DFT results

Crystal & Space group & Method & Result \\
\hline
RbLiSnO2 & C2/m & r2SCAN & high-frequency relative permittivity 3.64; lowest optical phonon frequency 41 cm⁻¹; maximum phonon frequency ω$_{max}$ at Γ (with NAC) 706 cm⁻¹; in-phase vibration frequency of Li and its periodic replicas 484 cm⁻¹ \\
KNa$_2$(BF$_4$)F$_2$ & I$\bar{4}$m2, No. 119 & r2SCAN & high-frequency relative permittivity 1.81 \\
β-Li$_3$PO$_4$ & Pmn2$_1$, No. 31 & r2SCAN & high-frequency relative permittivity 2.44; frequency of the lowest-lying optic mode at the zone centre 164 cm⁻¹; maximum phonon frequency ω$_{max}$ at Γ (with NAC) 1138 cm⁻¹ \\
ZrNbO$_3$(PO$_4$) & P$\bar{3}$, No. 147 & r2SCAN & high-frequency relative permittivity 2.91; lowest optical phonon frequency 40 cm⁻¹; maximum phonon frequency ω$_{max}$ at Γ (with NAC) 1161 cm⁻¹; maximum principal refractive index n$_{max}$ 1.72; largest principal Born effective charge of Zr 6.81 e \\
MgBe$_2$Cl$_6$ & C2, No. 5 & r2SCAN & high-frequency relative permittivity 2.80 \\
Na$_3$TaSe$_4$ & I$\bar{4}$3m, No. 217 & r2SCAN & high-frequency relative permittivity 5.10; frequency of the lowest-lying optic mode at the zone centre 58 cm⁻¹; maximum phonon frequency ω$_{max}$ at Γ (with NAC) 289 cm⁻¹; mean wavenumber of the polar vibrational modes 67 cm⁻¹ \\
K2BaSnS4 & Cm & r2SCAN & high-frequency relative permittivity 4.33 \\
LaB$_2$N$_3$ & Cm, No. 8 & r2SCAN & high-frequency relative permittivity 5.53; frequency of the lowest-lying optic mode at the zone centre 196 cm⁻¹; maximum phonon frequency ω$_{max}$ at Γ (with NAC) 1343 cm⁻¹ \\